Calculated properties

trigonal AgMgAcP₂ [P3m1] by r2SCAN → C11 131 GPa, C12 37.1 GPa, C13 43.5 GPa, C33 136 GPa, C44 38.1 GPa, C14 5.4 GPa
tetragonal Ba₅Si₂As [I4/mcm] by r2SCAN → C11 59.6 GPa, C12 16.5 GPa, C13 18.8 GPa, C33 38.5 GPa, C44 15.8 GPa, C66 20.4 GPa
monoclinic BOS [Pm] by r2SCAN+rVV10 (remark: metallic, and in good metals electrons carry most of the heat) → bulk/shear modulus ratio 1.57, speed of sound (longitudinal) 6.04 km/s, S-wave velocity V_S 3.55 km/s, mean sound speed 3.93 km/s, Debye temperature 486 K, amorphous limit of the lattice thermal conductivity 1.3 W m⁻¹ K⁻¹
monoclinic SrScP₂O₈ [C2/m] by r2SCAN → C11 67.2 GPa, C12 47.3 GPa, C13 44.2 GPa, C22 171 GPa, C23 59.8 GPa, C33 101 GPa